BaZnBe2F8 (C2/m) by r²SCAN → absolute value of the nuclear quadrupole coupling constant of zinc 13.7 MHz, highest-frequency Zn NQR line 4.01 MHz, Be-site V_zz -0.132 ×10²¹ V/m², asymmetry parameter η of the Be EFG tensor 0.17, absolute value of the nuclear quadrupole coupling constant of beryllium 0.169 MHz, highest-frequency Be NQR line 0.085 MHz